Calculated properties

Q: What does ωB97M-V//r2SCAN+rVV10 with a CCSD(T) cluster correction give for the reaction PHC(CH3)3* → PH2* + CH2C(CH3)2(g) (β-hydride elimination; the group's β H atom goes to the P atom that bore the alkyl) at the two atoms of one dimer (Si-PHC(CH3)3 and Si-H) on otherwise hydrogen-terminated Si(001) 2x1 surface (lateral cell area of 2.36 nm²) (remark: not checked against measurements)?
A: The reaction energy to the separated products is 1.22 eV, the pre-desorption reaction energy (to adsorbed products) is 0.88 eV and the product desorption energy is 0.34 eV.

Q: What does PBEsol ΔSCF on r2SCAN+rVV10 geometries give for a surface Al atom (bonded to 3 N and F; 1.8 Å below the adsorbate-free surface's top heavy atom; one of 2 alike) beside intact adsorbed EtOH on F-covered AlN(0001) (3 F per 4 topmost Al) (adsorbate coverage of 1.00 per nm²) (remark: its lab check passed, but had no case like this; the slab has an unscreened polarization field; the slab's own field lowers the top's lines by roughly 0.55 eV against the substrate's; a bond of the surface opens)?
A: The binding energy offset of the aluminum 2p3/2 photoemission peak from the substrate's own peak is 0.94 eV.

Q: What does optB88-vdW//rev-vdW-DF2 give for breakdown of SiF₂(CH₃)₂ already adsorbed on platinum (111) into SiF₂CH₃* and CH₃* (remark: not checked against measurements)?
A: The reaction energy at infinite separation of the adsorbed species is -0.88 eV.

Task: estimate the r2SCAN result for the 11 non-hydroxyl O atoms (those within 4 Å of the defect) at interstitial H (charge -1; as a hydroxyl; nearest metals Ga at 2.3 Å, Zn at 2.5 Å, Zn at 2.8 Å, Ga at 2.9 Å and In at 2.9 Å) in non-crystalline In–Ga–Zn oxide with [In]:[Ga]:[Zn] = 2:3:1 (remark: not checked against measurements; a learned potential made the glass; it may ionize in a larger cell; metals trap two of the electrons, and in HSE06 such forms are almost never as stable as charge +1; without the cell's charged background, about 0.2 eV higher per unit of positive charge).
Answer: average initial-state O 1s core-level binding energy shift relative to the same atoms in the defect-free structure -0.09 eV

Q: What does ωB97M-V/SMD//B3LYP-D4 give for the aqueous reaction in which H₂O₂, its O-O bond kept, cleaves the Ge-O bond of Ge(OH)F₂-OSiH₃, a model cluster of the oxide of SiGe (3 additional explicit water molecules, 1 M etchant, associative mechanism) (remark: this method missed its lab check)?
A: The electronic energy ΔE of transition state 4 (H transfer) with respect to the free reactants is -42.8 kJ mol⁻¹, the electronic energy change from the separate reactants to the fourth intermediate (adduct) is -55.2 kJ mol⁻¹, the ΔE_elec(separated reactants → TS5, Ge–O bond breaking) is -35.2 kJ mol⁻¹ and the electronic energy ΔE of the product complex referenced to the free reactants is -48.5 kJ mol⁻¹.

Q: What does harmonic transition-state theory on r2SCAN+rVV10//rev-vdW-DF2 give for the reaction MoCl4* → MoCl3* + Cl* on Mo(321) precovered with 7.2 CH3 per nm² (1.11 nm² cell) (remark: the same calculation in rev-vdW-DF2 missed its lab check on clean surfaces' barriers; the layer rearranges into a higher form than its reference, and a lower one may exist; an adsorbed state may be short-lived; the saddle has no imaginary mode on a rigid slab; the search may have missed a lower arrangement of the layer; may be too fast, as any rise to the separated fragments isn't counted)?
A: The log10(kf/s⁻¹) at 200 °C is 9.8, the log10(kf/s⁻¹) at 300 °C is 10.3 and the log10(kf/s⁻¹) at 400 °C is 10.7.

Task: estimate the DD-PBE0 result for O interstitial in 1:2:1 (In:Ga:Zn) amorphous In-Ga-Zn oxide (at a site where it rests at charge 0 as a peroxide ion, with O bonded to Ga at 1.93 Å, Zn at 1.99 Å, and O bonded to Ga at 1.84 Å, Fermi level at the conduction band minimum, against ½O2) (remark: a learned potential made the glass; not checked against measurements, and a related check on crystals missed; one site in one model).
Answer: ΔEf (charge 0) 0.80 eV and ΔEf (charge -2) -2.43 eV

Q: What does ωB97M-V/SMD//B3LYP-D4 give for the second transition state in the aqueous cleavage of the Si-Si bond of Si(OH)3-Si(SiH3)(GeH3)2 (a cluster model of SiGe) by OH⁻ (3 further explicit waters, etchant at 1 mol/L, associative path; at this point: Si-Si breaks)?
A: The Wiberg bond order (WBO) of the silicon–silicon bond to the leaving group is 0.48, the charge of the central Si in Knizia's intrinsic atomic orbital scheme is 1.74 e and the intrinsic atomic orbital (IAO) charge of the departing silicon is -0.33 e.

Q: What does a mean-field microkinetic model on rev-vdW-DF2 (worse than guessing on published processes) give for thermal ALD of Co on Co(0001) from Co(iPr-amd)2, then O2, then CH3OH (doses: 10 Pa for 2 s then 100 Pa for 10 s then 100 Pa for 10 s, with 5 s purges, iPr-amd: N,N'-diisopropylacetamidinate) (remark: this model missed its lab check; may miss an oxide, with no Hubbard U; the precursor already loosens a ligand as it lands; the model has no sink for the precursor's carbon, so any that stays limits growth; saturation is unsure, as dense layers rebuild the surface; no growth of Co; that may be false, as this functional puts deposition too far uphill)?
A: The net growth per cycle (GPC) of Co at 200 °C is 0.00 atoms/nm² and the net growth per cycle (GPC) of Co at 300 °C is 0.034 atoms/nm².

Q: What does harmonic transition-state theory on optB88-vdW//rev-vdW-DF2 give for the elementary step *NO → *N + *O on Ir(100) (remark: the same calculation in rev-vdW-DF2 missed its lab check on barriers)?
A: The log10(kf/s⁻¹) at 200 °C is 10.0, the log10(kf/s⁻¹) at 300 °C is 10.4, the log10(kf/s⁻¹) at 400 °C is 10.7 and the log₁₀(k_−1/s⁻¹), reverse step, per site with θ = 1 for each reacting adsorbate, T = 300 °C is 4.2.

Task: estimate the rev-vdW-DF2 result for the band of the Hf-O stretch of OH bonded to Hf (mixed with the motion of the slab's own bonds; the lower in wavenumber of 2 such; one mode per cell) at the reacting site after the step O-H* + O-Hf(OH)3* → (O)2Hf(OH)2* + H2O (earlier: HfCl4 binds at O-H and loses Cl as HCl, then H2O replaces the grafted group's Cl with OH, releasing HCl (three times)) on OH-terminated amorphous SiO₂ (4.1 OH nm⁻²) (A_cell = 1.5 nm²) (remark: not checked against measurements; one small patch, and a learned potential made the glass; the product may have lower forms; less sure, as it couples to atoms that were held).
Answer: per-cell infrared absorption intensity for light polarized normal to the surface 12 km/mol

Task: estimate the ωB97M-V/SMD//B3LYP-D4 result for the reaction of water with Si(SiH₃)₃-Cl (a cluster model for silicon previously etched with a halogen) that breaks the Si-Cl bond in aqueous solution (1 further explicit water, in pure water, direct path with no adduct) (remark: this method missed its lab check).
Answer: electronic energy of the reactant complex relative to the isolated reactants -23.7 kJ mol⁻¹ and electronic energy ΔE of the product complex referenced to the free reactants 1.6 kJ mol⁻¹

Q: What does DD-PBE0 on HSE06 geometries give for Ga on Zr's site next to Nb on Zr's site in monoclinic ZrO2 in P21/c (charge -1, spin 1/2, about C1 symmetry, nucleus: O with 1 Nb at 2.00 Å and 2 Zr at 2.10 to 2.14 Å, 2.0 Å from the atom with the most spin)?
A: The isotropic part of the ¹⁷O hyperfine tensor is 3.85 MHz, the A_dip(¹⁷O) (A∥ = A_iso + 2A_dip) is -3.53 MHz and the integrated spin magnetization in the atom's Voronoi volume is 0.025 electrons.

Q: What does ωB97M-V//r2SCAN+rVV10 give for the ligand transfer F* + AlCl(CH3)2 → CH3* + AlFCl(CH3), which hands CH3 to a top Zr atom (originally bonded to 6 F; already with 1 CH3 in place of as many F) on β-ZrF₄ (100) facet (A = 1.54 nm² per surface cell) (remark: r2SCAN+rVV10 missed its lab check on barriers; a barrierless path may exist; a higher saddle may lie on the way; a lower path may exist; the barrier may be largely the molecule's release from another site; the product has a lower form)?
A: The overall activation barrier including product desorption (maximum energy increase from any state to a subsequent one) is 2.64 eV.

Task: estimate the r2SCAN on HSE06 geometries result for aluminum substituting for silicon neighboring vanadium substituting for silicon in 4H-SiC (4H polytype, charge -1, spin 1/2, on the hexagonal site of Si and the quasi-cubic site of Si, about Cs symmetry, nucleus: Si with 4 C at 1.85 to 1.90 Å, 3.11 Å from the atom with the most spin, mean of 2 alike).
Answer: integrated spin magnetization in the atom's Voronoi volume 0.010 electrons

Q: What does r2SCAN give for the rearranged defect that began as O on Al's site in LiAl in Fd-3m (remark: a host atom left its site as it relaxed; probably only metastable against splitting into two defects)?
A: The point-defect relaxation volume from a 256-site supercell calculation is 4.4 Å^3, the separation between the defect atom and its nearest Al neighbour is 1.76 Å and the distance between the O defect atom and the centre of its original site is 1.60 Å.

Q: What does LAK on r2SCAN geometries give for an O atom (of a hydroxyl; neighbours In at 2.19 Å (which has 6 O), In at 2.39 Å (6 O), In at 2.42 Å (6 O); H at 0.972 Å; 0.97 Å from the defect) at interstitial H (charge -1; as a hydroxyl; nearest metals In at 2.5 Å, In at 2.6 Å, In at 2.7 Å, In at 2.7 Å and In at 3.0 Å) in non-crystalline In–Ga–Zn oxide with [In]:[Ga]:[Zn] = 10:1:1 (remark: such values missed their lab check; a learned potential made the glass; it may ionize in a larger cell; metals trap two of the electrons, and in HSE06 such forms are almost never as stable as charge +1; includes a lasting rearrangement of the glass; the sign means little, as η is near 1)?
A: The ¹⁷O quadrupolar coupling constant C_Q is -6.35 MHz and the EFG asymmetry parameter η is 0.83.

Task: estimate the LAK with a full core hole on r2SCAN geometries result for an O atom (neighbours Zn at 1.95 Å (which has 4 O), Zn at 1.97 Å (4 O), Zn at 1.99 Å (4 O), Zn at 2.01 Å (4 O); 2.16 Å from the defect) at an O vacancy (charge +2; the missing O was bonded to 4 Zn; nearest metals Zn at 2.1 Å, Zn at 2.4 Å, Zn at 2.5 Å, Zn at 2.5 Å and Zn at 3.0 Å) in gallium zinc oxide (amorphous, 1 Ga per 5 Zn) (spectrum broadened by 1 eV, photon energies calibrated using the experimental ZnO peak) (remark: such values missed their lab check; a learned potential made the glass).
Answer: O K-edge absorption threshold (taken at a cross-section of 0.25 Mb) 531.92 eV, normalized first moment of the O K-edge XAS spectrum over 528–548 eV 538.69 eV, 1st peak energy in O K-XANES (of 3 peaks) 533.9 eV, O K-edge absorption peak energy (2nd of 3 peaks) 537.5 eV and O K-edge XAS peak energy E_peak (3rd of 3) 547.3 eV

Q: What does r2SCAN give for Ga replacing As near the interface between an Al₂O₃ overlayer and cation-terminated In₀.₅Ga₀.₅As(001) (interface 2: lower cation-terminated In₀.₅Ga₀.₅As(001) against Al₂O₃, depth in In₀.₅Ga₀.₅As: 7.9 Å, nearest neighbors of site: 2 Ga + 2 In) (remark: one site in one model; the same calculation in HSE06 missed its lab check)?
A: The effective correlation energy U for defect charge q = 0 is 0.40 eV and the effective correlation energy U for defect charge q = -1 is 0.37 eV.

Q: What does rev-vdW-DF2//r2SCAN+rVV10 give for the reaction Sn (adatom) + Ga (top layer) → Sn (top layer) + Ga (adatom) (incorporation of an adatom) on clean GaSb(110) (1.58 nm² cell) (remark: not checked against measurements)?
A: The incorporation energy (negative if favorable) is -0.18 eV.

Task: estimate the r2SCAN result for the recoil ejection of SO3 from the surface of O-modified monolayer MoS₂ (5.7 O/nm²) (kick along the outward normal to the group SO3 as a whole with ligands that it shared with its neighbours, which has 1 S-Mo, 1 S-O and 1 O-Mo bonds to the surface and whose S lies 1.18 Å below the highest atom, 1.40 nm² cell at 0 K).
Answer: S–Mo bond length to the surface before the recoil 2.77 Å, S–O bond length to the surface before the recoil 1.56 Å, O–Mo bond length to the surface before the recoil 2.03 Å, mean S–O bond distance within the group prior to the kick 1.47 Å, total QTAIM charge of the group prior to recoil 0.03 e and QTAIM charge of the kicked S atom prior to the kick 3.91 e

Task: estimate the BEEF-vdW on rescaled rev-vdW-DF2 geometries result for one magnesium atom incorporated on the nickel sublattice of NiAl at 1.4 Å below the aluminum-terminated (100) face (remark: the same calculation in rev-vdW-DF2 missed its lab check on pure metals).
Answer: ΔE_seg (this site minus the equivalent site at 4.3 Å depth) -0.23 eV

Q: What does transition-state theory on r2SCAN+rVV10 give for one CH4 molecule in glassy GeS₂ (diffusion bottleneck in a single cell, its center 2.28 Å from the closest atom of the guest-free glass, closest contact d(H–S) = 2.67 Å) (remark: not checked against measurements; a learned potential made the glass; what the saddle joins is unconfirmed; the barrier is only a lower bound for its path; one of the path's saddles is unconfirmed, so the barrier may be too low; uncertain by an order of magnitude or more; a real film may be far more permeable)?
A: The log10 permeability coefficient (mol m⁻¹ s⁻¹ Pa⁻¹) for that cell at 25 °C, dilute gas is -29.0, the log10 permeability coefficient (mol m⁻¹ s⁻¹ Pa⁻¹) for that cell at 200 °C, dilute gas is -23.8 and the log10 permeability coefficient (mol m⁻¹ s⁻¹ Pa⁻¹) for that cell at 400 °C, dilute gas is -21.0.

Q: What does PBEsol give for the band of the Ru-C stretch of CH bonded to two C and Ru (mixed with the skeletal bend at CH bonded to two C and Ru; one mode per cell) at the reacting site before the step C5H5* + H* → CpH (earlier: CpH dissociates at a bond to H) on uncovered (0001) face of ruthenium (A_cell = 1.0 nm²) (remark: such values missed their lab check in r2SCAN+rVV10)?
A: The harmonic normal-mode frequency is 409 cm-1.

Task: estimate the r2SCAN result for an O atom (bonded to 2 In and 1 Ga; 3.24 Å from the defect) at an O vacancy (charge +2; the missing O was bonded to 4 In; nearest metals In at 2.2 Å, In at 2.4 Å, In at 2.5 Å, In at 2.8 Å and Zn at 3.3 Å) in non-crystalline In–Ga–Zn oxide with [In]:[Ga]:[Zn] = 3:1:1 (remark: not checked against measurements; a learned potential made the glass; includes a lasting rearrangement of the glass; without the cell's charged background, about 0.2 eV higher per unit of positive charge; with the core hole its sign may differ).
Answer: initial-state O 1s core-level binding energy shift relative to the O average in the defect-free film -0.40 eV and O 1s binding energy shift in the initial-state approximation, relative to the same atom without the defect 0.20 eV

Q: What does r2SCAN+rVV10 give for the reaction Si-C + HBr → Si-Br + H-C of one molecule with one Si-C bond in organosilicate glass (SiCOH) with CH2 as a quarter of its bridges (modelled as Si32C16O48H32) (at one 1.85 Å bond picked as typical, with the attacked Si bonded to 2 O and 2 C, and the leaving C to 2 H and 2 Si at angles of 109°, 109° and 110° to the bond, at the transition state) (remark: the glass is a bond-switching model)?
A: The QTAIM charge of the attacked Si center is 2.95 e, the QTAIM charge of the leaving C atom is -1.13 e, the Bader charge q of the Br from the incoming molecule is -0.64 e and the q_Bader(transferred H) is 0.08 e.

Q: What does optB88-vdW//rev-vdW-DF2 give for the reaction Rh(acac)(cod)* + O* → Rh(cod)* + CH3C(O)2CHC(CH3)O* on Rh(100) (acac: acetylacetonate, cod: 1,5-cyclooctadiene) (remark: this method puts whole depositions too far uphill)?
A: The reaction energy at infinite separation of the adsorbed species is 0.24 eV.

Task: estimate the PBE0-D3(BJ)/SMD//B3LYP-D4 result for Si-O bond cleavage in Si(OH)₃-OPO(OH)₂ (a PSG cluster model) by HF/H₃O⁺ in aqueous solution (associative reaction path, 1 M etchant as a preformed complex, 3 added explicit waters) (remark: this method missed its lab check).
Answer: Gibbs free energy of the second intermediate (adduct) relative to the separated reactants at 25 °C -17.1 kJ mol⁻¹

Task: estimate the PBEsol result for the band of the symmetric Hf-O stretch of O bonded to two Al and Hf (mixed with the Al-O stretch of O bonded to two Al and Hf; skeletal bend at Al bonded to six O; one mode per cell) at the reacting site after the step O-H* + O-Hf(OH)3* → (O)2Hf(OH)2* + H2O (earlier: HfCl4 binds at O-H and loses Cl as HCl, then H2O replaces the grafted group's Cl with OH, releasing HCl (three times)) on surface-hydroxylated α-Al₂O₃(0001) with bridge-bonded OH at an areal density of 15.3 nm⁻² (A_cell = 1.4 nm²) (remark: such values missed their lab check in r2SCAN+rVV10; the product may have lower forms).
Answer: harmonic normal-mode frequency 834 cm-1

Q: What does ωB97M-V/C-PCM//B3LYP-D4 give for the aqueous reaction with reactants S(O)₂(OH)(OOH) and SiH(GeH₃)₃ and products H₂SO₄ and SiH(GeH₃)₂(OGeH₃) (1 mol dm⁻³ in pure water, undissociated forms, no explicit solvent) (remark: checked against only a few measurements)?
A: The ΔG_rxn at 25 °C is -426.7 kJ mol⁻¹.

Q: What does r2SCAN give for the O_P–P_In complex in InP (charge +3, atom: P with 1 O at 1.52 Å and 3 P at 2.25 Å, part of the defect)?
A: The net Bader charge on P in the ground state is 1.24 e and the change in P Bader charge relative to the perfect crystal is 2.06 e.

Q: What does CCSD(T)//ωB97X-D3(BJ) give for electron ionization of gaseous La(NCO)₃ with neutral loss of La(NCO)₂ to leave NCO⁺ and 2 free electrons (remark: not checked against measurements)?
A: The reaction threshold energy from thermochemistry at 0 K is 16.93 eV.